Within r²SCAN, Zr2TlC MAX phase is found to have a magnetic moment of 0.00 μ_B/atom.

Within r²SCAN, Sc4SiS3 in I4/mmm is found to have a formation energy from the elements of -1.82 eV per atom.

MgPt2Ge in Cmcm was studied in r2SCAN+rVV10, where its magnetic moment equals 0.00 μ_B/atom.

RhAl8 in I4/mmm was studied in r²SCAN, where its formation energy from the elements equals -0.23 eV per atom.